{"compound": "HgTaNi2", "space_group": "P4/mmm", "method": "HSE06", "formation energy [eV per atom]": -0.1}
{"compound": "Ti2FeIr2CoAl2", "space_group": "P-4m2", "method": "PBEsol", "formation energy [eV per atom]": -0.8}